Calculated properties

PET-OMat-S (machine-learned potential) gives Hf6Sn2As (P-62m) a ΔEf of -0.5 eV per atom.